Simulation summary

Formula & Case & Method & Remark & E_a from the adsorbed state [eV] & Apparent activation energy (TS relative to the separated reactants) [eV] & Backward reaction barrier [eV] & max(E_j − E_i) over all states i and later states j of the reaction path [eV] \\
\hline
m-WO3(001) (clean) & reaction H2S → SH* + H* (dissociative adsorption), 1.08 nm² supercell & RPBE//r2SCAN+rVV10 & r2SCAN+rVV10 missed its lab check on barriers & 1.09 & 0.99 & -0.05 & 1.14 \\